B4 Co4 Ta1 Y1 [P4/mmm], neutral Ta vacancy, vs. pure elements, 40 atoms/cell / rev-vdW-DF2 (remark: doubtful: it includes the strain energy of another functional's geometry) / formation energy 4.0 eV
Mg1 Pd2 [Pnma], (0 0 1) facet, thickness t = 12.2 Å / HISS / calculated energy gap 0.0 eV